crystal & case & theory & remark & result \\
\hline
Cp adsorbed on Ru(10-11) & - & rev-vdW-DF2 & - & net Bader charge on the adsorbate -0.54 e; work function change on adsorption (one adsorbate per 0.93 nm²) -0.83 eV; highest harmonic wavenumber of the adsorbate 3062 cm-1 \\
β-Mo$_{2}$N(001) surface reaction Mo(NH)F(ad) + H(ad) → Mo(NH)(ad) + HF(ad) (Mo/N termination) & - & harmonic transition-state theory on optB88-vdW//rev-vdW-DF2 & the same calculation in rev-vdW-DF2 missed its lab check on barriers; the program warned about an electronic state; the barrier may be far too high, as the path may not begin at the reactant's lowest pose & log10 of the backward rate constant in s⁻¹ (300 °C, per site at unit coverages) 10.5 \\
amorphous mixed oxide of indium, gallium and zinc in the atomic proportions 4:2:3 & O atom (bonded to 4 Zn; 3.80 Å from the defect) at interstitial H (charge +1; as a hydroxyl; nearest metals Zn at 2.4 Å, Zn at 2.5 Å, Zn at 2.6 Å, In at 2.8 Å and In at 3.6 Å) & r2SCAN meta-GGA & not checked against measurements; a learned potential made the glass; includes a lasting rearrangement of the glass; without the cell's charged background, about 0.2 eV higher per unit of positive charge; with the core hole its sign may differ & initial-state O 1s binding-energy shift (relative to its element's mean in the defect-free film) 0.10 eV; initial-state O 1s binding-energy shift (relative to the same atom without the defect) -0.09 eV \\
gaseous Hf(OMe)4(PH3) & name: tetramethoxo(phosphine)hafnium & ωB97X-D3(BJ) & - & zero-point energy 5.238 eV \\